HSE06 predicts that BaTeSe2 (P4mm) has an average DOS within approximately ±0.4 eV of the Fermi level of 0.124 states/eV per atom. rVV10 gives C2HgN2S2 (P21/c) a computed electronic band gap of 2.17 eV.